## CsLiMgO2 in C2/m
MACE-MPA-0 (machine-learned potential) results
formation enthalpy: -2.0 eV per atom

## Na4H2O2BrCl in Pm
r2SCAN meta-GGA results
formation enthalpy: -1.7 eV per atom

## SnMn$_{4}$Mg$_{4}$Si$_{2}$Ge in I4mm
HSE06 hybrid DFT results
formation enthalpy: -0.1 eV per atom

## InNbO$_{4}$ (indium niobium oxide) in Cmcm
r2SCAN meta-GGA results
formation enthalpy: -2.4 eV per atom

## YHfN$_{2}$ (yttrium hafnium nitride) in R-3m
r2SCAN meta-GGA results
formation enthalpy: -2.0 eV per atom

## SrPd$_{2}$P$_{4}$ (strontium palladium phosphide) in I4/mmm
PET-OMat-S (machine-learned potential) results
formation enthalpy: -0.6 eV per atom

## HfRu3N4 in Pm-3m
PET-OMat-S (machine-learned potential) results
formation enthalpy: 0.0 eV per atom

## Ti3Ta3C4Si2 in P3m1
MS1 results
remark: doubtful: it includes the strain energy of another functional's geometry
formation enthalpy: -0.7 eV per atom

## Rh2CuAl4 in P4/mmm
PBEsol+SOC results
remark: doubtful: it includes the strain energy of another functional's geometry
formation enthalpy: -0.6 eV per atom

## Ga$_{2}$InAsNSb in P1
HSE06 hybrid DFT results
remark: doubtful: it includes the strain energy of another functional's geometry
formation enthalpy: -0.1 eV per atom

## CaPd2P2 in P4/mmm
LAK results
formation enthalpy: -0.8 eV per atom

## Sc$_{2}$AgAl intermetallic in Cmcm
PET-OMat-S (machine-learned potential) results
formation enthalpy: -0.4 eV per atom

## GaN (gallium nitride)
vdW-DF3-opt2 results
formation enthalpy: -0.6 eV per atom
measured: formation enthalpy -160 kJ/mol, or -0.85 eV/atom

## YNiB$_{2}$ (yttrium nickel boride) in Amm2
LAK results
remark: doubtful: it includes the strain energy of another functional's geometry
formation enthalpy: -0.3 eV per atom

## NaKHOCl in Pm
DFT (PBEsol) results
formation enthalpy: -1.6 eV per atom

## BaCdTe$_{2}$ (barium cadmium telluride) in I-4m2
DFT (PBEsol) results
formation enthalpy: -1.0 eV per atom